Task: estimate the MACE-MPA-0 (machine-learned potential) result for As substituting for Te in KHgTlTe (space group F-43m) (1 in 8).
Answer: substitutional energy 1.5 eV

Q: What does r²SCAN give for a neutral Cl vacancy in Cs2PbPdCl6 (space group Fm-3m) (40 atoms/cell)?
A: The avg. 1NN radial relaxation around the defect (+ outward, − inward) is -0.161 angstrom and the maximum change in position of a host atom is 0.353 angstrom.

Q: What does SevenNet-0 (machine-learned potential) give for substitutional Bi on the Sb site in Hf6IrSb2 (space group P31m) (substituted fraction x = 1/6)?
A: The substitutional energy is 0.9 eV.

Task: estimate the rVV10 result for substitutional Fe on the Mo site (site 4 of 4) in Mo4S7Te (space group P3m1) (substituted fraction x = 1/12) (remark: doubtful).
Answer: cell spin magnetic moment 0.480 μ_B and largest single-site spin moment (m_max) 0.265 μ_B

Task: estimate the r²SCAN result for the (100) facet of FeNi4Al (space group C2/m) (3.8 Å thin film).
Answer: magnetic moment 0.9 μ_B/atom

Task: estimate the MS-PBEl result for Ni5SnAs2 (space group Immm) (remark: doubtful: it includes the strain energy of another functional's geometry).
Answer: formation energy from the elements -0.3 eV/atom

Q: What does DD-r2SCANH give for TiGeO4 (space group Cm)?
A: The calculated width of the largest electronic gap close to E_F is 5.027 eV and the calculated energy gap between occupied and unoccupied states is 5.027 eV.

Task: estimate the HSE result for the (100) facet of YRu2GeSi (space group I4mm) (8.3 Å thin film).
Answer: work function Φ 4.4 eV

Q: What does M06-SX give for Ag2HgSiOTe2Se (space group Cm)?
A: The calculated E_gap is 1.3 eV.

Q: What does r2SCAN+D3(BJ) give for Zn2ScAs2 (space group P-3m1)?
A: The calculated E_gap is 0.0 eV.

Q: What does HSE give for the (101) facet of rubidium calcium chloride (RbCaCl3) (space group P4/mbm) (8.7 Å thin film)?
A: The calculated E_gap is 6.1 eV.

Q: What does HSE12+SOC give for the (010) facet of PtSTe (space group P2_1/m) (13.6 Å thin film) (remark: doubtful: it includes the strain energy of another functional's geometry)?
A: The E_surf is 1.0 J m-2.

Q: What does r²SCAN give for Sc2TiN3 (space group I4/mmm)?
A: The a-axis lattice constant is 3.117 angstrom and the c-axis length is 13.16 angstrom.

Q: What does r²SCAN give for the (11-20) surface of InGaPSb (space group P3m1) (4.2 Å film)?
A: The average nearest-neighbor distance ⟨d_NN⟩ is 2.431 angstrom, the film thickness (nucleus to nucleus) is 3.220 angstrom and the shortest nearest-neighbor distance is 2.292 angstrom.

Q: What does HSE give for a neutral vanadium-on-Cr antisite defect (next to 8 Cr) in V3Cr5 (space group Im-3m) (32 atoms/cell)?
A: The density of states within about 0.4 eV of the Fermi energy is 0.633 states/eV per atom.

Q: What does MVS give for the (001) facet of Hf2RuAu6 (space group C2/m) (18.5 Å thin film)?
A: The density of states within about 0.2 eV of the Fermi energy is 0.336 states/eV per atom.

Q: What does r²SCAN give for a neutral P vacancy in a sheet of AuPS2 (32 atoms/cell) (remark: doubtful)?
A: The electron affinity χ is 5.4 eV.

Task: estimate the r²SCAN result for TaNb2VN4 (space group P-6m2).
Answer: calculated E_gap 0.0 eV

Q: What does HSE give for NaAuC2 (space group P4/mmm)?
A: The calculated E_gap is 1.7 eV.

Task: estimate the WC result for a neutral Ge-on-Si antisite in Mg2GeSi2O8 (space group C2/m) (26-atom cell).
Answer: calculated width of the largest electronic gap close to E_F 2.998 eV and calculated energy gap between occupied and unoccupied states 2.998 eV

Q: What does HISS give for the (010) facet of Ag2HgGeS3Te (space group Cm) (8.0 Å thin film)?
A: The electron affinity χ is 4.2 eV.

Task: estimate the GGA-PBEsol result for a neutral Ga-on-Ta antisite defect (3-fold site) in Ta5GaB2 (space group Fmmm) (32-site supercell, all Δμ = 0 relative to the elemental phases).
Answer: ΔE_f 2.3 eV

Task: estimate the r²SCAN result for a neutral Pd vacancy (4-fold site) in PdAgO2 (space group C2/m) (24 atoms/cell).
Answer: avg. 1NN radial relaxation around the defect (+ outward, − inward) 0.073 angstrom and maximum change in position of a host atom 0.085 angstrom

Q: What does HSE give for the (110) facet of HgZn2S3 (space group P2_1) (7.6 Å thin film)?
A: The ionization potential is 6.6 eV.